Task: estimate the DFT-PBEsol result for TaZnGaSi [I-4m2, no. 119].
Answer: formation energy per atom -0.2 eV atom⁻¹

Task: estimate the MS1 result for CaPdTe [F-43m].
Answer: formation energy per atom -1.1 eV atom⁻¹

Q: What does MACE-MPA-0 (machine-learned potential) give for ZnIn2O4 (zinc indate) [Cmcm, no. 63]?
A: The formation energy per atom is -1.5 eV atom⁻¹.

Task: estimate the DFT-HSE06 result for Cu2MgSiSe2Te2 [C2, no. 5] (remark: doubtful: it includes the strain energy of another functional's geometry).
Answer: formation energy per atom -0.5 eV atom⁻¹

Q: What does TPSS give for Ga3Al2N4P [R3m, no. 160] (remark: doubtful: it includes the strain energy of another functional's geometry)?
A: The formation energy per atom is -0.7 eV atom⁻¹.

Task: estimate the SCAN result for Heusler ScAu2Al.
Answer: formation energy per atom -0.9 eV atom⁻¹

Task: estimate the PET-OMAD-S (machine-learned potential) result for Mo3Bi [Pm-3n].
Answer: formation energy per atom 0.4 eV atom⁻¹

Task: estimate the r2SCAN-L result for Nb2Ru3Co [R-3m] (remark: doubtful: it includes the strain energy of another functional's geometry).
Answer: formation energy per atom 0.0 eV atom⁻¹

Task: estimate the DFT-PBEsol result for LiBa2AgBi2 [P-6m2, no. 187].
Answer: formation energy per atom -0.8 eV atom⁻¹

Task: estimate the DFT-PBEsol result for BaAg2SiSe2Te2 [C2, no. 5].
Answer: formation energy per atom -0.6 eV atom⁻¹

Task: estimate the DFT-PBEsol result for PtNiSi2 [P4mm].
Answer: formation energy per atom -0.6 eV atom⁻¹

Task: estimate the MS2 result for Li2Nb2Se3Te [P3m1, no. 156].
Answer: formation energy per atom -1.0 eV atom⁻¹

Q: What does DFT-PBEsol give for Mg2RuIn [Imm2, no. 44]?
A: The formation energy per atom is -0.1 eV atom⁻¹.

Task: estimate the DFT (LDA) result for PbB2ZrO6 [R-3, no. 148].
Answer: formation energy per atom -2.7 eV atom⁻¹

Task: estimate the DFT-PBEsol result for Sm2SbO2 [I4/mmm, no. 139].
Answer: formation energy per atom -2.5 eV atom⁻¹

Q: What does DFT-PBEsol give for TiTa2Mn3 [P4/mmm, no. 123]?
A: The formation energy per atom is -0.3 eV atom⁻¹.

Q: What does WC give for Pb2Zn3S2Se3 [R3m, no. 160]?
A: The formation energy per atom is -0.5 eV atom⁻¹.

Q: What does DFT-r2SCAN give for CaCu4Zn2 [I4/mmm, no. 139]?
A: The formation energy per atom is -0.1 eV atom⁻¹.

Task: estimate the DFT-PBEsol result for Ba2PdPtH8 [C2/m, no. 12].
Answer: formation energy per atom -0.5 eV atom⁻¹

Q: What does r2SCAN+rVV10 give for Sn3CuO4 [Amm2, no. 38]?
A: The formation energy per atom is -1.2 eV atom⁻¹.

Task: estimate the MACE-MPA-0 (machine-learned potential) result for SrCu4P2 [R-3m, no. 166].
Answer: formation energy per atom -0.4 eV atom⁻¹

Q: What does DFT-r2SCAN give for CuZn2As2O8 [P-1]?
A: The formation energy per atom is -1.4 eV atom⁻¹.

Q: What does r2SCAN+SOC give for CaLaAgCu [F-43m, no. 216]?
A: The formation energy per atom is -0.2 eV atom⁻¹.

Q: What does DFT-PBEsol give for Au2ZrCl6 [P-3m1, no. 164]?
A: The formation energy per atom is -0.9 eV atom⁻¹.